Calculated properties

DFT-PBE predicts that the (001) surface of Ni (Fm-3m) (8.8 Å film) has a net moment of 0.69 μB per atom.

DFT-PBE predicts that NiFe2OsB4 (Pm, no. 6) has a net moment of 0.29 μB per atom.

LDA (VWN)+U gives a 2D slab of NiClI (R3m, no. 160) (1 ML) a net moment of 0.67 μB per atom.

rev-vdW-DF2 predicts that a 2D slab of AlCr3O4Cl4 (Amm2, no. 38) (1 ML) has a net moment of 0.75 μB per atom.

RPBE gives B20-type manganese monogermanide (001) (film 4.6 angstroms in thickness) a net moment of 1.19 μB per atom.

optB88-vdW predicts that VTiHfN3 (Imm2, no. 44) has a net moment of 0.18 μB per atom.

optB88-vdW predicts that CrTiO4 (Cmmm, no. 65) has a net moment of 0.33 μB per atom.

LAK gives a 2D slab of Cr2AsPS8 a net moment of 0.50 μB per atom.

hybrid DFT (HSE06) gives a 2D slab of Fe2Mg2Cl2I5Br a net moment of 0.67 μB per atom.

vdW-DF-cx gives L12 PtFe3 (111) (Pm-3m, no. 221) (film 4.3 angstroms in thickness) a net moment of 2.34 μB per atom.

optB88-vdW predicts that the (110) surface of CoRhAl2 (P4/mmm) (4.2 Å film) (remark: doubtful) has a net moment of 0.18 μB per atom.

PBE+D3(BJ) gives a 2D slab of VScTe10 (Amm2, no. 38) (2-layer slab) a net moment of 0.07 μB per atom.

DFT-PBEsol predicts that CoRhFe2 (110) (Fm-3m, no. 225) (film 6.1 angstroms in thickness) has a net moment of 2.15 μB per atom.

DFT (LDA) predicts that MnBi (P63/mmc) has a net moment of 1.63 μB per atom. When it is measured, the saturation moment per atom is 1.98 μB (NiAs type, annealed above 200 C).

DFT-PBEsol gives B20 manganese silicide (001) (film 4.5 angstroms in thickness) a net moment of 1.08 μB per atom.

DFT (LDA) predicts that a thin (0001)-oriented layer of Cu2Co (slab thickness ca. 13 Å, Miller indices {111} referred to the underlying cubic lattice) has a net moment of 0.52 μB per atom.